DFT results

Crystal  Symmetry  System  Theory  Remark  Result  experimental value
V$_{2}$FeGa  Ama2  -  DFT (LDA)  -  electronic DOS in a window of about ±0.2 eV centered on the Fermi energy 0.640 states/eV per atom  -
Hf$_{3}$Zr$_{2}$C$_{3}$N$_{2}$  Cm  substitutional H impurity at the C site (site 1 of 3), substitution level 1/9  DFT (r2SCAN)  doubtful  ΔE$_{sub}$ 1.8 eV  -
Ba$_{2}$PdAu$_{6}$Si  R$\bar{3}$m  -  DFT (r2SCAN)  -  atomic volume 24 Å³ per atom  -
MgYAu$_{2}$  P4/mmm  neutral missing Y atom, 32-atom simulation cell  DFT (r2SCAN)  doubtful: a label or description may not fit the structure that was computed  mean radial displacement of the defect's first coordination shell (positive outward) -0.013 angstrom  -
Ca2RhIn3  R-3m  Ti substituting for Ca, 1 in 8  r2SCAN+D3(BJ)  doubtful  net spin magnetic moment per cell 1.631 μ_B  -
KTlInTiCl$_{6}$  R3  -  MACE-MPA-0 (machine-learned potential)  -  B$_{0}$ 18 GPa  -
Zr$_{5}$Ru  P4/mmm  neutral missing Zr atom (site 1 of 3), 24-atom simulation cell  hybrid DFT (HSE06)  doubtful: the average over energy may be far from the value at the Fermi level itself, and can even change the other way  electronic DOS in a window of about ±0.4 eV centered on the Fermi energy 0.884 states/eV per atom  -
CaMg2Au2  I4/mmm  In substituting for Mg, 1 in 10  DFT (r2SCAN)  -  lattice constant a 4.250 angstrom; unit-cell edge length c 12.38 angstrom; avg. dopant–NN distance (8 neighbors) 2.899 angstrom; per-atom volume change ΔV/V$_{0}$ 0.544 %  -
La2FeAlO6  C2/m  Mn substituting for Fe, 1 in 4  SOGGA  not the ground state; doubtful: the moment doesn't fit the electron count, so bands are partly filled on this k-mesh  net spin magnetic moment per cell 18.47 μ_B; max. atomic spin moment m$_{s}$ 3.923 μ_B  -
In$_{2}$TeSe  R$\bar{3}$m  -  DFT (r2SCAN)  -  lattice constant a 4.283 angstrom; unit-cell edge length c 20.92 angstrom  -
TiTaRu$_{2}$  Cmmm  neutral missing Ta atom (next to 8 Ru, 4 Ta and 2 Ti), 24-atom simulation cell  r2SCAN+SOC  -  electronic DOS in a window of about ±0.4 eV centered on the Fermi energy 0.395 states/eV per atom  -
Mo$_{3}$VTe$_{8}$  Pmm2  neutral native vanadium interstitial, 24-atom supercell, elemental reference states  MACE-MPA-0 (machine-learned potential)  doubtful: it includes the strain energy of another functional's geometry  defect formation enthalpy ΔH$_{f}$ 0.8 eV  -
HfZrTi$_{2}$S$_{8}$  -  2D form  TM  -  E$_{vac}$ − E$_{VBM}$ 6.2 eV  -
MgZn$_{7}$Se$_{2}$Te$_{6}$  Cm  substitutional In impurity at the Zn site (site 6 of 7), substitution level 1/14  DFT-PBEsol  doubtful: it relaxed to a cell whose proportions differ from the given one's by over 8%  ΔE$_{sub}$ 1.0 eV  -
SrPb$_{2}$Te$_{2}$Se  C2/m  -  vdW-DF3-opt2  doubtful: it includes the strain energy of another functional's geometry  energy of mixing ΔE$_{mix}$ (reference states: SrPb$_{2}$Te$_{3}$ and SrPb$_{2}$Se$_{3}$, both in space group P$\bar{3}$m1) 4.878 meV atom⁻¹  -
Mg$_{2}$ScCu  P4mm  substitutional Zn impurity at the Mg site (4-fold site), dopant: Zn, 5%  DFT (r2SCAN)  -  electronic DOS in a window of about ±0.4 eV centered on the Fermi energy 0.539 states/eV per atom  -
In$_{5}$NP$_{2}$Sb$_{2}$  R3m  -  DFT-PBEsol  -  electronic DOS in a window of about ±0.2 eV centered on the Fermi energy 0.121 states/eV per atom  -
Ag2Cu  P-3m1  neutral Ag-on-Cu antisite (12-fold site), 36-atom cell, Cu-rich  DFT-PBEsol  -  defect formation enthalpy ΔH$_{f}$ -0.2 eV  -
Ti6Ir5  Cmmm  -  optB88-vdW  -  electronic DOS in a window of about ±0.4 eV centered on the Fermi energy 0.916 states/eV per atom  -
BaMgO$_{2}$  P4/nmm  -  hybrid DFT (HSE06)  -  electron band mass 0.50 m0  -
Y$_{2}$AuZn$_{5}$  P2$_{1}$/m  neutral missing Zn atom (5-fold site), 32-atom supercell, elemental reference states  hybrid DFT (HSE06)  doubtful: it includes the strain energy of another functional's geometry  defect formation enthalpy ΔH$_{f}$ 1.1 eV  -
AgAuAl  Fmm2  -  RPA@r2SCAN  doubtful: it includes the strain energy of another functional's geometry  energy of mixing ΔE$_{mix}$ (reference states: Au$_{2}$Al and Ag$_{2}$Al, both in space group I4/mmm) -32.44 meV atom⁻¹  -
ZrPd$_{12}$Bi$_{3}$  P4/mmm  neutral interstitial Kr atom, 32-atom supercell, elemental reference states  hybrid DFT (HSE06)  doubtful: it includes the strain energy of another functional's geometry  defect formation enthalpy ΔH$_{f}$ 6.2 eV  -
Mg2La3In4  C2/m  (010) surface, 9.9 Å film  r2SCAN+D3(BJ)  doubtful: it includes the strain energy of another functional's geometry  E$_{surf}$ 1.1 J/m^2  -
LaYSeS  R3m  neutral Y vacancy, 28-atom cell, from the pure elements  r2SCAN+SOC  -  defect formation enthalpy ΔH$_{f}$ 1.8 eV  -
Nb₃ReSe₈  Cm, #8  atomically thin sheet, 2 layers  HSE06+D3(BJ)  -  max. atomic spin moment m$_{s}$ 0.678 μ_B  -
Ba$_{2}$SrAl$_{2}$As$_{4}$  C2/m  -  hybrid DFT (HSE06)  -  formation energy -1.1 eV/atom  -
SC16 gallium arsenide  Pa$\bar{3}$  substitutional Te impurity at the Ga site, substitution level 1/32  hybrid DFT (HSE06)  -  calculated largest gap near E$_{F}$ 0.299 eV; calculated energy separation between the highest filled and lowest empty states 0.000 eV  GaAs (phase not stated): band gap 1.43 eV (low-temperature grown)
M-type lutetium tantalate  C2/c  substitutional Ru impurity at the Lu site, substitution level 1/4  hybrid DFT (HSE06)  -  calculated largest gap near E$_{F}$ 2.463 eV; calculated energy separation between the highest filled and lowest empty states 2.463 eV; net spin magnetic moment per cell 1 μ_B; max. atomic spin moment m$_{s}$ 0.745 μ_B  -
discandium carbide  P$\bar{3}$m1  substitutional Lu impurity at the Sc site, substitution level 1/18  DFT (LDA)  -  electronic DOS in a window of about ±0.4 eV centered on the Fermi energy 0.862 states/eV per atom  -
ZrTi2VN4  F222  neutral H interstitial, 32-atom cell, from the pure elements  DFT (r2SCAN)  doubtful: it includes the strain energy of another functional's geometry  defect formation enthalpy ΔH$_{f}$ 2.4 eV  -
ScAuSi  P-6m2  neutral Au-on-Sc antisite (site 2 of 2), 24-atom cell, from the pure elements  DFT (r2SCAN)  -  defect formation enthalpy ΔH$_{f}$ 3.2 eV  -